Computed values

When Ru(PF<sub>2</sub>)<sub>2</sub>(PF<sub>3</sub>)<sub>2</sub>(a) → Ru(PF<sub>2</sub>)<sub>2</sub>(PF<sub>3</sub>)(a) + PF<sub>3</sub>(a) on the ruthenium (0001) surface is calculated with rev-vdW-DF2 (remark: this method missed its lab check), the activation barrier from the adsorbed reactant is 0.65 eV.